DFT results

We ran LAK on r2SCAN geometries on AlP:Mg (F-43m, N_Mg = 7.6×10²⁰ cm⁻³, 3.12% of Al sites) (periodically repeated neutral dopants, lattice constants fixed at the undoped r2SCAN values, no SOC) (remark: not checked against measurements) and found that its shift of the lowest VBM sublevel (doped − undoped) is -0.390 eV, its Bloch spectral weight of the lowest level of the split VBM is 10 %, its shift of the second-lowest VBM sublevel (doped − undoped) is 0.092 eV and its spectral weight carried by the second-lowest component of the split valence band maximum is 89 %. When heavily sulfur-doped 4H-SiC (P6_3mc) with 1.56% silicon-site substitution (7.6×10²⁰ cm⁻³) (q = 0 dopants repeated periodically, hexagonal site bonded to 4 C, r2SCAN lattice constants of the undoped host, Cₛ site symmetry, spin-orbit omitted) is calculated with DFT (r2SCAN) (remark: not checked against measurements; another form is close in energy, and other methods may prefer it), the shift of the lowest VBM sublevel (doped − undoped) is -0.335 eV, the Bloch spectral weight of the lowest level of the split VBM is 9 %, the shift of the second-lowest VBM sublevel (doped − undoped) is -0.018 eV, the spectral weight carried by the second-lowest component of the split valence band maximum is 48 %, the ΔE on doping of the third-lowest level into which the VB edge splits is 0.125 eV and the share of spectral weight in the third-lowest sublevel of the split VBM is 35 %. We ran LAK on r2SCAN geometries on SiGe:Zn (F-43m, N_Zn = 3.7×10²⁰ cm⁻³, 1.56% of Ge sites) (ordered-alloy model without spin-orbit coupling, periodic arrangement of neutral dopant atoms, undoped bulk r2SCAN cell dimensions) (remark: not checked against measurements) and found that its shift of the lowest VBM sublevel (doped − undoped) is -0.364 eV, its Bloch spectral weight of the lowest level of the split VBM is 21 %, its shift of the second-lowest VBM sublevel (doped − undoped) is 0.189 eV and its spectral weight carried by the second-lowest component of the split valence band maximum is 78 %. We ran LAK on r2SCAN geometries on Ia-3 In2O3 with 4.8×10²⁰ Cl atoms/cm³ occupying 1.04% of the O positions (periodically repeated neutral dopants, lattice constants fixed at the undoped r2SCAN values, no SOC) (remark: not checked against measurements) and found that its shift of the lowest VBM sublevel (doped − undoped) is -0.137 eV, its Bloch spectral weight of the lowest level of the split VBM is 11 %, its shift of the second-lowest VBM sublevel (doped − undoped) is -0.003 eV and its spectral weight carried by the second-lowest component of the split valence band maximum is 87 %. We ran DFT (r2SCAN) on Bi-substituted GaN (P63mc, N-site dopant fraction 6.25%, dopant concentration 2.7×10²¹ cm⁻³) (periodically repeated neutral dopants, lattice constants fixed at the undoped r2SCAN values, no SOC) (remark: not checked against measurements; the doped cell is a semimetal) and found that its shift of the lowest VBM sublevel (doped − undoped) is -0.687 eV, its Bloch spectral weight of the lowest level of the split VBM is 8 %, its shift of the second-lowest VBM sublevel (doped − undoped) is -0.200 eV, its spectral weight carried by the second-lowest component of the split valence band maximum is 64 %, its ΔE on doping of the third-lowest level into which the VB edge splits is 2.495 eV and its share of spectral weight in the third-lowest sublevel of the split VBM is 15 %. When GaAlAs2 in the P-4m2 structure with 1.56% substitution of As by Si (3.4×10²⁰ cm⁻³) (ordered-alloy model without spin-orbit coupling, periodic arrangement of neutral dopant atoms, undoped bulk r2SCAN cell dimensions) is calculated with DFT (r2SCAN) (remark: not checked against measurements), the shift of the lowest VBM sublevel (doped − undoped) is -0.323 eV, the Bloch spectral weight of the lowest level of the split VBM is 10 %, the shift of the second-lowest VBM sublevel (doped − undoped) is 0.084 eV and the spectral weight carried by the second-lowest component of the split valence band maximum is 89 %.